Compound & Symmetry & System & Theory & Remark & Result \\
\hline
MoAs2 & I4/mmm & - & PBE+D3(BJ) & - & formation energy -0.05 eV per atom \\
WPtS4 & - & sheet & DFT (r2SCAN) & doubtful & work function 4.81 eV \\